With r²SCAN+rVV10, we obtain for BiOF(001) on a PdSe₂(001) substrate a work of separation of 0.366 J/m², a shortest distance across of 2.93 Å and an interface dipole of 0.118 eV.

Calculations on the Ru(0001)/Sr-terminated orthorhombic perovskite-type SrSnO₃(010) interface with r²SCAN+rVV10 (remark: this method failed a lab check: a work of adhesion's change between two substrates) yield a work of separation of 0.950 J/m², a work of adhesion (at most twice the metal's surface energy) of 0.947 J/m² and a contact angle of 135 degrees.

With r²SCAN+rVV10, we obtain for P63mc BeO(11-20) on R-3 MgPdF6(0001) a work of separation of 0.492 J/m², a shortest distance across of 1.72 Å and an interface dipole of -2.08 eV.

Calculations on GaAs(111)B on a RbErS₂(0001) substrate with r²SCAN+rVV10 yield a work of separation of 0.605 J/m², a shortest distance across of 2.23 Å and an interface dipole of 4.88 eV.

Calculations on BaTe(100) on an orthorhombic perovskite BaTiO₃(100) substrate with r²SCAN+rVV10 yield a work of separation of 0.645 J/m², a shortest distance across of 2.66 Å and an interface dipole of -0.222 eV.

With r²SCAN+rVV10, we obtain for Li₃Sb(111) on a GaAs(111)B substrate, coincidence cell 2 a work of separation of 1.14 J/m², a shortest distance across of 2.44 Å and an interface dipole of -1.26 eV.

Calculations on K₃As(0001) on a SnO₂(101) substrate with r²SCAN+rVV10 yield a work of separation of 1.06 J/m², a shortest distance across of 2.59 Å and an interface dipole of -3.38 eV.

With r²SCAN+rVV10, we obtain for NdBO₃(101) on a ZnO(101̄0) substrate a work of separation of 1.24 J/m², a shortest distance across of 2.01 Å and an interface dipole of -0.478 eV.

Calculations on YGe(001) on an IrSi(010) substrate with r²SCAN+rVV10 yield a work of separation of 2.68 J/m², a shortest distance across of 2.42 Å and a contact potential of -1.80 eV.

With r²SCAN+rVV10, we obtain for NbC(100) on an In(001) substrate, coincidence cell 2 a work of separation of 1.23 J/m², a shortest distance across of 2.37 Å and a contact potential of -0.127 eV.

Calculations on R-3m PtCoO2(01-12) on Pnma PbBi2S4(001) with r²SCAN+rVV10 (remark: this method failed a lab check: work of separation) yield a work of separation of 1.03 J/m².

Calculations on Au(111) on an Y₃TaO₇(110) substrate with r²SCAN+rVV10 (remark: this method failed a lab check: work of separation) yield a work of separation of 0.915 J/m².